Computed values

At the TASK level, interstitial H near the interface of orthorhombic HfO2(100) on amorphous SiO2 (2.8 Å into the amorphous SiO2 from interface 2, bonded to 1 O at charge +1, bonded to 1 Hf + 1 Si at charge -1) (remark: one site in one model; shallow levels aren't counted; its depth differs with its charge) shows a favoured charge state with the Fermi level at the valence band edge of orthorhombic HfO$_2$ of 1 e and a stable charge state (E$_F$ at CBM of orthorhombic HfO$_2$) of -1 e.
At the RPBE//rev-vdW-DF2 level, the reaction Pt(CH3)3(Cp)* → Pt(CH3)3* + (Cp)* on Si-terminated PtSi(011) (axes b < a < c) precovered with 17.7 Pt per nm² (A = 1.58 nm²) (remark: the barrier may be far too high, as the path may not begin at the reactant's lowest pose; the surface itself rearranges; the clean surface's value is doubtful; it binds differently on the clean surface) shows an E$_{TS}$(covered) − E$_{TS}$(clean), both relative to the gas phase of -0.19 eV.
According to LC-ωPBE-D3(BJ)/SMD//B3LYP-D4, Si–O scission in SiO$_2$ by F⁻(aq) with NH$_4$⁺(aq) (cluster model: Si(OSiH$_3$)$_3$-OH) (3 extra explicit H2O, [preassociated etchant] = 1 M, associative mechanism) (remark: this method missed its lab check) has a ΔG$_{IM}$ relative to the sum of the isolated reactants (adduct intermediate, T = 25 °C) of 30.9 kJ/mol, a ΔG(TS2, Si–O cleavage + H transfer) vs. separated reactants at 25 °C of 68.4 kJ/mol and a ΔG of the product complex vs. separated reactants (25 °C) of 51.4 kJ/mol.
At the r2SCAN-D4//ωB97X-D3(BJ) level, the gas-phase dissociation MoF5(hmds) → MoF4(hmds) + F (hmds: bis(trimethylsilyl)amido) (remark: not checked against measurements) shows a bond dissociation energy (BDE) at 0 K of 3.80 eV.